Computed values

compound; case; theory; remark; result
amorphous GeO2 network; reaction Ge-O + NH3 → Ge-NH2 + H-O of one molecule with one Ge-O bond, one typical bond, r = 1.77 Å, θ(Ge–O–Ge) = 113°, nearest neighbors of attacked Ge: 4 O, of leaving O: 2 Ge; r2SCAN+rVV10; "not checked against measurements; a learned potential made the glass; other bonds change too"; energy of the pre-reaction complex relative to the gas-phase molecule and the bare glass -1.22 eV
initially bare 4H-SiC(11-20), after adsorbing 29.8 F per nm²; 1.07 nm² cell; RPBE//r2SCAN+rVV10; "a rebuilt layer, which a real surface needn't reach; r2SCAN+rVV10 missed its lab check on level shifts"; surface-modification-induced change in vacuum level relative to the electrostatic potential at the slab center 0.96 eV
Ga-Zn-O in the amorphous phase (Ga:Zn at. ratio 1:1); "Ga atom (bonded to 4 O; 3.15 Å from the defect) at interstitial H (charge -1; as H on metal; nearest metals Ga at 1.5 Å, Zn at 2.1 Å, Ga at 2.7 Å, Zn at 2.9 Å and Ga at 3.1 Å)"; r2SCAN; "not checked against measurements; a learned potential made the glass; usually not the lowest form at this charge; without the cell's charged background, about 0.2 eV higher per unit of positive charge; with the core hole its sign may differ"; "initial-state ΔBE(Ga 1s) vs. the Ga mean in the defect-free film -0.23 eV; Ga 1s BE shift (initial state only, same atom, defective minus pristine) -0.26 eV"
excess carbon atom in a-Ti35Si22N43; not ZPE-corrected, mean across cells; r2SCAN; "not checked against measurements; a cell of the glass isn't fully settled; the settled glass's own saddles weren't calculated, which makes the barrier unsure; for H in metallic glasses such barriers are mostly above the measured ones; a learned potential made the glass"; permeation activation energy E_perm per atom, with bulk diamond as carbon reference 2.33 eV
CH3OH on MeCp-covered Ir(111) (MeCp coverage 1.9 nm⁻²); slab cell with a surface area of 1.61 nm²; r2SCAN+rVV10//rev-vdW-DF2; "the same calculation in rev-vdW-DF2 missed its lab check on clean surfaces; the clean surface's cell may differ in width; it binds differently on the clean surface"; E_ads − E_ads(clean surface), positive if weaker 0.29 eV
reaction Ru(tmm)(CO)3* + O* → Ru(tmm)(CO)2* + CO2* on Ru(10-15) precovered with 8.9 O per nm²; 1.69 nm² cell, tmm: trimethylenemethane; harmonic transition-state theory on optB88-vdW//rev-vdW-DF2; "the same calculation in rev-vdW-DF2 missed its lab check on clean surfaces' barriers; the layer rearranges into a higher form than its reference, and a lower one may exist; an adsorbed state may be short-lived; the layer rearranges into a lower form than its reference; the layer has a lower arrangement that the search missed; the barrier may be far too high, as the path may not begin at the reactant's lowest pose; the search may have missed a lower arrangement of the layer; the barrier may be too low, as DFT didn't follow the whole path; DFT didn't follow the whole path; may be too fast, as any rise to the separated fragments isn't counted"; "log10 of the site-normalized forward rate constant in s⁻¹ at unit coverages, 200 °C -4.1; log10 of the site-normalized forward rate constant in s⁻¹ at unit coverages, 300 °C -1.1; log10 of the site-normalized forward rate constant in s⁻¹ at unit coverages, 400 °C 1.0"
bare hexagonal La2O3(0001) surface; "C atom (in C5H7O2; bonded to H and 2 C) of reacted acetylacetone (enol) (split into C5H7O2 (on La) and H (on O)), adsorbate coverage of 0.83 per nm²"; r2SCAN on r2SCAN+rVV10 geometries; "other products may be lower; a little less sure, as it converged slowly"; "Bader charge on C in the core-hole state, including the charge of the hole -1.24 e; Bader electron gain ΔN of the adsorbate in response to core ionization (overestimates the transferred charge) 0.15"
reaction Al(Cp)* → Al* + (Cp)* on Al-terminated NiAl(100); -; RPBE//rev-vdW-DF2; the barrier may be far too high, as the path may not begin at the reactant's lowest pose; ETS relative to the gas-phase reactant -0.87 eV